DFT results

Q: What does the study of a defect (r2SCAN, against HSE06's band edges) give for a Ni interstitial (Ni_i) in 10H-SiC (space group P3m1)?
A: The E_form (mid-gap Fermi level, growth conditions favoring the defect) is 4.24 eV and the energy to form the interstitial from its elemental reservoir at a mid-gap Fermi level is 3.75 eV.